Simulation summary

Formula	System	Method	Remark	Mean oxygen–germanium ICOHP for newly added oxygen bonded to 1 germanium and 1 hydrogen [eV]	Average ICOBI bond order of the O–Ge bonds of added O bonded to 1 Ge and 1 H	Mean O-H ICOHP for added O bonded to 1 Ge and 1 H [eV]	Mean O-H bond order ICOBI for added O bonded to 1 Ge and 1 H
O/H:Ge(100)-(2×1) (one H on every dimer atom, 12.5 O nm⁻²)	surface area of 1.28 nm² per cell	r2SCAN+rVV10	a rebuilt layer, which a real surface needn't reach; from a provisional projection	-7.65	0.81	-9.21	0.73